1. dissociation of adsorbed BHI<sub>2</sub> into adsorbed BHI and I on Mo(111): r2SCAN+rVV10//rev-vdW-DF2 (remark: the same calculation in rev-vdW-DF2 missed its lab check; the saddle is mainly another motion than the bond's breaking; a reactant or product has no intact minimum; further bonds break past the saddle) activation barrier relative to the adsorbed reactant 0.02 eV, energy of the activated complex relative to the reactant in the gas phase -1.50 eV
2. decomposition of chemisorbed or physisorbed CH<sub>2</sub>CHCC to surface-bound CHCHCC and H on Al/Ru-terminated RuAl(110): RPBE//rev-vdW-DF2 activation barrier relative to the adsorbed reactant 0.23 eV
3. reaction SiH2SiH2* → 2 SiH2* on Sc/Si-terminated ScSi(010) (axes c < a < b): r2SCAN+rVV10//rev-vdW-DF2 (remark: the same calculation in rev-vdW-DF2 missed its lab check) activation barrier relative to the adsorbed reactant 0.73 eV
4. CH<sub>3</sub>CH(CH<sub>3</sub>)OH* → CH<sub>3</sub>C(CH<sub>3</sub>)OH* + H* on Ru(0001) precovered with 0.6 cymene nm⁻², 1.59 nm² cell, cymene: p-cymene: rev-vdW-DF2 (remark: this method missed its lab check on clean surfaces' barriers) activation barrier relative to the adsorbed reactant 0.85 eV
5. surface reaction AlH(CH<sub>3</sub>)<sub>2</sub>(ads) → Al(CH<sub>3</sub>)<sub>2</sub>(ads) + H(ads) on Al/Ni-terminated NiAl(110) with 22.4 Ni adatoms per nm², 0.94 nm² of surface per periodic cell: r2SCAN+rVV10//rev-vdW-DF2 (remark: the same calculation in rev-vdW-DF2 missed its lab check on clean surfaces' barriers; the surface itself rearranges; may include the slab's own magnetism; the program warned about an electronic state; the layer rearranges into a higher form than its reference, and a lower one may exist; an adsorbed state may be short-lived; it may split as it lands) activation barrier relative to the adsorbed reactant 0.08 eV
6. reaction Al(iPr-amd)I* → Al(iPr-amd)* + I* on Al-terminated Ni2Al3(10-11), iPr-amd: N,N'-diisopropylacetamidinate: rev-vdW-DF2 (remark: this method missed its lab check) activation barrier relative to the adsorbed reactant 0.49 eV
7. Si<sub>3</sub>H<sub>8</sub>(ads) → SiH<sub>3</sub>SiHSiH<sub>3</sub>(ads) + H(ads) on MoSi<sub>2</sub>(112) (tetragonal, Si termination, I precoverage 5.6 nm⁻²), 1.24 nm² of surface per periodic cell: r2SCAN+rVV10//rev-vdW-DF2 (remark: the same calculation in rev-vdW-DF2 missed its lab check on clean surfaces' barriers; the surface itself rearranges; the barrier may be far too high, as the path may not begin at the reactant's lowest pose; the layer rearranges into a higher form than its reference, and a lower one may exist; the search may have missed a lower arrangement of the layer) activation barrier relative to the adsorbed reactant 1.28 eV
8. decomposition of AlH(CH<sub>3</sub>)<sub>2</sub>* to AlH(CH<sub>3</sub>)* + CH<sub>3</sub>* on the (110) face of RhAl terminated by both aluminum and rhodium and carrying 15.8 Al adatoms per square nanometer, 1.01 nm² of surface per periodic cell: rev-vdW-DF2 (remark: this method missed its lab check on clean surfaces' barriers; the surface itself rearranges) activation barrier relative to the adsorbed reactant 0.02 eV, energy of the activated complex relative to the reactant in the gas phase -1.47 eV
9. surface reaction Ir(CH<sub>2</sub>CHCH<sub>2</sub>)(CO)_ads → Ir(CH<sub>2</sub>CHCH<sub>2</sub>)_ads + CO_ads over Ir(100): RPBE//rev-vdW-DF2 activation barrier relative to the adsorbed reactant 0.01 eV
10. splitting of RhCl(CO)<sub>2</sub>* into RhCl(CO)* and CO* on the (211) face of rhodium with preadsorbed oxygen at 7.5 × 10¹⁴ cm⁻², 1.07 nm² of surface per periodic cell: r2SCAN+rVV10//rev-vdW-DF2 (remark: the same calculation in rev-vdW-DF2 missed its lab check on clean surfaces' barriers; the layer rearranges into a higher form than its reference, and a lower one may exist; the barrier may be too high, as the path starts above the reactants' lowest state; the slab's lower magnetic state isn't used) activation barrier relative to the adsorbed reactant 0.41 eV
11. reaction Cu(P(CH3)3)(Cp)* → Cu(cyclo[CCHCHCHCH])(P(CH3)3)* + H* on Al-terminated θ-CuAl2(001) precovered with 6.6 CH3 per nm², 1.83 nm² of surface per periodic cell: optB88-vdW//rev-vdW-DF2 (remark: the same calculation in rev-vdW-DF2 missed its lab check on clean surfaces' barriers; the surface itself rearranges; the layer rearranges into a higher form than its reference, and a lower one may exist) activation barrier relative to the adsorbed reactant 1.17 eV
12. SiCH3* dissociation into CH3* and Si* on the Si/Ti-terminated Ti5Si3(0001) surface: r2SCAN+rVV10//rev-vdW-DF2 (remark: the same calculation in rev-vdW-DF2 missed its lab check; run without spin, with rev-vdW-DF2's change with spin added; the program warned about an electronic state; the barrier may be too low, as DFT didn't follow the whole path) activation barrier relative to the adsorbed reactant 1.15 eV